According to r²SCAN, the (110) face of tetragonal Al1 Nb1 O6 Ti1 (No. 102) has an ionization potential (IP) of 7.6 eV. According to r²SCAN, the (110) face of cubic Be3 O13 Si3 Zn4 (No. 218) has an ionization potential (IP) of 7.2 eV. According to r²SCAN, the (121) surface of NdGaO3 (Pnma) (remark: 4f levels left out) has an ionization potential (IP) of 6.5 eV. According to r2SCAN+rVV10, the (001) face of tetragonal Cd1 Hg1 Te2 (No. 115) has an ionization potential (IP) of 5.5 eV.